1. monoclinic HfO2 in P21/c, F on O's site next to Si on Hf's site, charge 0, spin 1/2, on the O site with 3 Hf at a mean 2.08 Å, about C1 symmetry, nucleus: F with 2 Hf at 2.07 to 2.19 Å, part of the defect, 2.54 Å from the atom with the most spin: PBEsol on HSE06 geometries ∫(ρ↑ − ρ↓) dV over the atom's Voronoi cell 0.047 electrons
2. hexagonal La2O3, substitutional Co on the La site (Co_{La}), charge -1, spin 3/2, about C3v symmetry, nucleus: La with 7 O at 2.37 to 2.84 Å, 3.92 Å from the atom with the most spin, mean of 6 alike: hybrid DFT (HSE06) ∫(ρ↑ − ρ↓) dV over the atom's Voronoi cell 0.003 electrons, d-projected spin magnetization within the atom's PAW sphere 0.001 electrons, f component of the site's PAW-sphere spin magnetisation 0.001 electrons
3. amorphous InGaZnO_x (In/Ga/Zn molar ratio 1/1/2), In atom (bonded to 5 O; 2.66 Å from the defect) at interstitial H (charge +1; as a hydroxyl; nearest metals Ga at 2.5 Å, In at 2.7 Å, Zn at 2.7 Å, Zn at 2.7 Å and Zn at 2.9 Å): HSE06 on r2SCAN geometries (remark: such values missed their lab check, which had only other elements; a learned potential made the glass) ¹¹⁵In C_Q 263 MHz
4. zinc-blende GaSb, substitutional Hf on the Ga site (Hf_{Ga}), charge +1: DFT-PBEsol (remark: the host's gap nearly or wholly closes in this functional) longitudinal force constant ΦL(Hf–Sb) for the 4 Sb atoms nearest to Hf 7.2 eV/Å²
5. Ag at the Σ3 (112) coherent twin (symmetric tilt about [1-10]) in bcc W, substituting for W, 1.36 solute atoms per nm²: r2SCAN + Landauer transport (remark: this method missed its lab check on pure metals' clean boundaries; the functionals differ widely on the added resistance; may not be converged) RA_doped − RA_clean 0.164 fΩ m², specific resistance (resistance × area) 1.16 fΩ m², average reflection probability R 49.3 %, specific Landauer conductance (per unit area) 0.4251 ×10¹⁵ S/m²
6. the reaction HCOOH* → HCO* + OH* on Ru(10-15) precovered with 1.8 acac per nm², 1.69 nm² cell, acac: acetylacetonate: RPBE//rev-vdW-DF2 energy barrier for the surface reaction from the adsorbed initial state 0.45 eV, Ea of the reverse step, with the products adsorbed apart as the reference 1.45 eV
7. CH4 adsorbed on hydroxylated tetragonal SrTiO3(001), SrO-ended, with 3.3 OH that bridge two Sr and 3.3 lattice OH per nm², coverage 0.83 per nm², intact: r2SCAN+rVV10 (remark: the real surface's reconstruction is left out; the surface is metastable, as it has a lower form) smallest interatomic distance between non-bonded adsorbate C and surface Sr atoms 3.42 angstrom, largest change in C-H bond length on adsorption 0.006 angstrom
8. Mo2C in Pbcn, #60, Cd diffusing by the vacancy mechanism, on Mo's site, paired with a vacancy of Mo, axes a < c < b, rich limits set by the pure elements or spontaneous vacancies, ignoring other compounds: RPBE on r2SCAN geometries (remark: the same calculation in r2SCAN missed its lab check; diffusion in real samples may be far faster) diffusion activation energy at the equilibrium vacancy concentration under Mo-rich conditions 4.96 eV, diffusion activation energy at the equilibrium vacancy concentration under C-rich conditions 4.69 eV
9. single Ag atom adsorbed on Ti(0001) at a biaxial strain of −1.5%: transition-state theory on RPBE with PBEsol's prefactor (remark: not checked against measurements; only a scale, as the barrier is under 3 kT) single-path hopping rate in the most favorable direction at 25 °C 6.4e+11 s⁻¹, single-path hopping rate in the most favorable direction at 100 °C 7.5e+11 s⁻¹, single-path hopping rate in the most favorable direction at 250 °C 9.2e+11 s⁻¹, single-path hopping rate in the most favorable direction at 400 °C 1e+12 s⁻¹
10. Ti2AlC in P6_3/mmc, #194, N interstitial defect (N_{i}), most stable site, N next to 3 Al and 2 Ti, N taken from NH3 with release of H2: RPBE on rescaled r2SCAN geometries (remark: not checked against measurements) solution energy without ZPE correction 0.01 eV, impurity solution energy after r2SCAN zero-point correction -0.39 eV
11. amorphous In-Ga-Zn oxide (In:Ga:Zn = 2:3:1), O atom (bonded to 1 In, 1 Ga and 1 Zn at 1.82 to 2.08 Å), defect-free, quenched sample 8: HSE06 on r2SCAN geometries (remark: such values missed their lab check; a learned potential made the glass) C_Q(¹⁷O) 5.67 MHz
12. intact Si-N bond near the interface of nitrided SiO2 on Si(001), 1.5 Å into the amorphous SiO2 from interface 1, total charge 0, reaction: Si-N + NH3 → Si-NH2 + H-N: HISS (remark: one path at one site in one model; not checked against measurements) Ea (forward) 0.82 eV, back-reaction barrier, Eb,rev 0.35 eV, ΔE_rxn 0.47 eV
13. one Ni adatom on strained Cu(111) (εxx = εyy = +3%): RPBE (remark: not checked against measurements) adatom migration barrier for hopping in the most favourable direction 0.045 eV
14. (Be, Sn) co-doped layered hexagonal GaN with 8.33% Be and 8.33% Sn on the cation sites, layers held flat, stress-free, one quasi-random Ga40Be4Sn4N48 cell: HSE06 on r2SCAN+rVV10 geometries (remark: not checked against measurements) total energy relative to the wurtzite structure 424.3 meV per formula unit
15. vitreous Ga2O3, one Ne atom, at one cell's lowest site, centred 2.72 Å from the nearest atom of the undisturbed glass, closest contact Ne to O 2.78 Å, at rest: r2SCAN+rVV10 (remark: a learned potential made the glass) net Bader charge of the neon atom -0.03 e, largest shift in position of a host atom 0.07 angstrom, energy cost of deforming the glass 0.01 eV
16. short-circuited Pd(111)/wurtzite Ga0.67Sc0.33N(0001)/Pd(111) capacitor, 8 cation planes thick, ordered alloy with zigzag chains of the rarer cation, fcc Pd strained to fit the film, abrupt single-domain model: r2SCAN+rVV10 (remark: not checked against measurements) minimum in-plane principal strain applied to the electrode to match the film (positive for tension) 3.8 %, upper principal value of the electrode's lattice-mismatch strain when fitted to the film (positive if stretched) 3.8 %